crystal; symmetry; case; theory; remark; result
rutile SnO₂; -; Au-for-Sn substitution, 12.5% Au substitution; r2SCAN+rVV10; doubtful; "cell spin magnetic moment 0.500 μB; maximum site-projected spin moment 0.210 μB"
In₂AlSb₃ (100) surface; Pmmn, orthorhombic; 7.5 Å slab; HSE06; doubtful; workfunction 4.1 eV
LaCrO3; R-3c; Ba substituting for La, 1 in 8; r2SCAN; -; "cell parameter a 5.524 Å; c 13.34 Å; avg. dopant–NN distance (9 neighbors) 2.765 Å; volumetric strain based on volume per atom 0.108 %"
CaSn2S3; I4/mmm; -; PBEsol; doubtful: the gap is so narrow that the bands may be crossed or inverted; theoretical VBM–CBM gap 0.0 eV
TaWMoP3; R3; Zr substituting for Ta, 1 in 4; r2SCAN; -; "cell parameter a 5.682 Å; c 9.704 Å; avg. dopant–NN distance (6 neighbors) 2.540 Å; volumetric strain based on volume per atom 1.339 %"
FeIr2Rh; Pmm2; -; PBEsol; not the ground state; "Poisson's ratio from the Hill-averaged bulk and shear moduli 0.253; polycrystalline P-wave velocity 5.415 km/s; transverse wave speed cT in a polycrystalline solid 3.115 km/s; elastic Debye temperature θD 435.2 K"
ZrMoSi; Pnma; (100) surface, 13.9 Å film; PET-OMat-S (machine-learned potential); -; surface energy σ 2.6 J m⁻²
ordered GeSe₀.₁₂₅S₀.₃₇₅Te₀.₅; -; two-dimensional (2D) nanosheet; PBEsol; -; "mean nearest-neighbour (NN) spacing 2.507 Å; thickness between the outermost atoms 2.884 Å; cell parameter a 8.404 Å; b 15.96 Å; average distance between Se and its 3 nearest neighbours 2.638 Å; average distance between S and its 3 nearest neighbours 2.479 Å"
La₂PoH₄; R-3m, rhombohedral; Sb-for-Po substitution, 1 out of 4; r2SCAN+D4; doubtful: it includes the strain energy of another functional's geometry; substitution energy 1.5 eV
Mn₃Ni₂; P4/mmm, tetragonal; -; LDA; -; net spin moment 2.5 μ_B/atom
LiTl; Pm-3m; (110) surface, 21.7 Å film; mBEEF; doubtful; D(E) averaged from about 0.2 eV below to about 0.2 eV above EF 0.307 states/eV per atom
TaTi2O6; P42/mnm; (001) surface, 8.9 Å film; PBEsol; -; electron affinity 3.6 eV
Be₃ZnCd₂Se₃Te₃ (10-10) surface; P31m, trigonal; 12.2 Å slab; PBEsol; -; electron affinity 3.7 eV
Mg₃Y₃PtCu₂; P-62m, hexagonal; -; rSCAN; doubtful: it includes the strain energy of another functional's geometry; ΔHf -0.5 eV atom⁻¹
Cu₂ZnCl₄ (101) surface; I-42m, tetragonal; 4.7 Å slab; PBEsol; -; electron affinity 3.5 eV
Ti₈Al₃; C2/m, monoclinic; neutral Al vacancy defect (next to 12 Ti), Al-rich case, periodic cell with 33 atoms; MACE-MPA-0 (machine-learned potential); -; defect formation energy 3.3 eV
Ti2Ta2CoRu3Al8; Fmm2; -; r2SCAN; -; volume 15 Å³/atom
MoPtNi₂; Pnma, orthorhombic; Al-for-Pt substitution, 1 out of 8; vdW-DF2; doubtful: it includes the strain energy of another functional's geometry; substitution energy -0.2 eV
Pd9ZnBi2; P4/mmm; neutral Zn-on-Pd antisite (site 4 of 4), 24-atom cell; r2SCAN+SOC; -; D(E) averaged from about 0.4 eV below to about 0.4 eV above EF 0.389 states/eV per atom
MoRu₃Si₂ (101) surface; P4/mmm, tetragonal; 11.0 Å slab; r2SCAN; -; D(E) averaged from about 0.2 eV below to about 0.2 eV above EF 0.559 states/eV per atom
MgAlGaSnAs4; I-4; -; r2SCAN; -; ΔHf -0.5 eV atom⁻¹
CaAg₂Sn₂; Fmmm, orthorhombic; -; r2SCAN; -; "cell parameter a 6.398 Å; b 6.415 Å; c 11.93 Å; density 6.691 g/cm3; mean nearest-neighbour (NN) spacing 2.912 Å; average distance between Sn and its 5 nearest neighbours 2.772 Å"
RuPtO₄ (010) surface; P2₁/c, monoclinic; 9.0 Å slab; r2SCAN+SOC; -; D(E) averaged from about 0.2 eV below to about 0.2 eV above EF 0.622 states/eV per atom
Mg₄Ag₈Ga₄OF₂₇; Pm, monoclinic; -; r2SCAN+rVV10; -; maximum site-projected spin moment 0.338 μB
YRh2PdGa4; R-3m; -; PET-MAD-S 1.6 (machine-learned potential); -; lowest ω_opt(Γ) (< 0 if imaginary) 89.07 cm⁻¹
AuCu; P-3m1, trigonal; Ag-for-Cu substitution, 1 out of 18; r2SCAN+rVV10; -; substitution energy -0.1 eV
HfVO₄ (001) surface; P2₁/c, monoclinic; 14.6 Å slab; HSE06; -; VBM depth below vacuum 5.2 eV
Zr2S3; C2/m; (010) surface, 16.1 Å film; BEEF-vdW; -; D(E) averaged from about 0.2 eV below to about 0.2 eV above EF 0.438 states/eV per atom
RhPd3As8; R-3; Pt substituting for Pd, 1 in 6; MS0; -; D(E) averaged from about 0.4 eV below to about 0.4 eV above EF 0.294 states/eV per atom
ScZrPtPd; F-43m, cubic; -; PET-OMAD-S (machine-learned potential); -; ΔHf -0.9 eV atom⁻¹
ordered ScSBr₀.₅I₀.₅; Pmm2, orthorhombic; Cl-for-Br substitution, 1 out of 4; r2SCAN+D3(BJ); -; "cell parameter a 3.815 Å; b 5.077 Å; c 8.409 Å; avg. dopant–NN distance (2 neighbors) 2.521 Å; volumetric strain based on volume per atom -1.014 %"
Pt₂PdGe₄ (11-20) surface; R-3m, rhombohedral; 9.9 Å slab; AM05; -; workfunction 4.5 eV